[vdW-DF-cx] ruthenium(III) iodide in P63/mcm, no. 193, neutral native I interstitial (I_{i}), supercell size: 24 atoms (remark: doubtful: the cells may differ in a second way, such as a distortion that only some of them made, so their differences needn't come from the stated change): DOS within ~0.4 eV of E_F = 0.610 states/eV per atom
[r2SCAN+SOC] Ti3Nb2Ru5 in P-1: DOS within ~0.4 eV of E_F = 0.689 states/eV per atom
[r²SCAN] Rh5Cr2, (001)-oriented film, ~10 Å thick ({11-23} of the parent hexagonal lattice), outermost Rh replaced by Ir (remark: doubtful): work function Φ = 4.60 eV
[HSE] Rh7Ir2 in P-31m, no. 162, (11-20) slab, 7.0 Å thick film: work function Φ = 4.80 eV